Fe3Cu3Al2 (space group #166), cobalt incorporated on the iron sublattice (next to 6 Al, 6 Cu and 2 Fe), 8.33% Co
functional: GGA-PBEsol
density of electronic states g(E) within roughly 0.4 eV on either side of the Fermi level: 0.818 states/eV per atom
spin polarization ratio near the Fermi energy: -48.20 %
net magnetic moment of the simulation cell (spin only): 24.21 μ_B
largest local spin magnetic moment μ_spin: 2.400 μ_B